According to SevenNet-l3i5 (machine-learned potential), BaAgO2 (P4/mmm) has a formation energy of -1.4 eV/atom.

According to rVV10, Zr2PbGeS6Se2 (No. 8) has a formation energy of -0.9 eV/atom.

At the PET-OMat-S (machine-learned potential) level, GaWCN (No. 156) shows a formation energy of 0.2 eV/atom.

According to PET-OMAD-S (machine-learned potential), Mg2ZnTe3 (No. 193) has a formation energy of -0.6 eV/atom.

According to HSE06, Ti3MoCN (No. 44) (remark: doubtful: it includes the strain energy of another functional's geometry) has a formation energy of -0.9 eV/atom.

According to HSE06, BaAl2 (No. 227) (remark: doubtful: it includes the strain energy of another functional's geometry) has a formation energy of -0.2 eV/atom.

At the rev-vdW-DF2 level, PtAl4Si (No. 123) shows a formation energy of -0.5 eV/atom.

At the MS0 level, YScZn6 (P4/mmm) shows a formation energy of -0.3 eV/atom.

According to HSE06, TiV2CN2 (No. 107) (remark: doubtful: it includes the strain energy of another functional's geometry) has a formation energy of -1.1 eV/atom.

According to HSE06, Ba2TaSnO6 (No. 225) has a formation energy of -2.6 eV/atom.

According to rSCAN, SnHgS2 (No. 164) (remark: doubtful: it includes the strain energy of another functional's geometry) has a formation energy of -0.3 eV/atom.

At the r2SCAN level, InB4N5 (No. 119) shows a formation energy of -0.7 eV/atom.

At the PET-OMat-S (machine-learned potential) level, CuInSn (No. 166) shows a formation energy of 0.0 eV/atom.

At the MACE-MPA-0 (machine-learned potential) level, strontium hafnate (SrHfO3) (No. 167) shows a formation energy of -3.6 eV/atom. Experiment gives SrHfO3 (monoclinic) a formation enthalpy of -1827 kJ/mol.

According to HSE06, ScTiAu2 (No. 123) (remark: doubtful: it includes the strain energy of another functional's geometry) has a formation energy of -0.6 eV/atom.

According to r2SCAN+D3(BJ)-ATM, lithium metasilicate (Li2SiO3) (No. 9) (remark: doubtful: it includes the strain energy of another functional's geometry) has a formation energy of -2.7 eV/atom. Measurements on Li2SiO3 (Cmc21) find a formation enthalpy of -1648.1 kJ/mol (298 K).

According to PET-OMat-S (machine-learned potential), Ba2PbS3 (No. 164) has a formation energy of -1.6 eV/atom.

At the optB88-vdW level, Ba3SiO5 (I4/mcm) (remark: doubtful: it includes the strain energy of another functional's geometry) shows a formation energy of -3.2 eV/atom.

At the PET-OMat-S (machine-learned potential) level, Tl2Cu6Se3S (Cm) shows a formation energy of -0.2 eV/atom.

According to r2SCAN+D3(BJ)-ATM, Ba3La4Se9 (No. 146) (remark: doubtful: it includes the strain energy of another functional's geometry) has a formation energy of -2.3 eV/atom.

At the HSE06 level, TiVWSi6 (No. 42) (remark: doubtful: it includes the strain energy of another functional's geometry) shows a formation energy of -0.4 eV/atom.

At the r2SCAN level, AgPbSeF (No. 129) shows a formation energy of -1.2 eV/atom.

According to r2SCAN+rVV10, IrNiGeSi (No. 26) has a formation energy of -0.4 eV/atom.

According to AM05, YInGa (No. 156) has a formation energy of -0.5 eV/atom.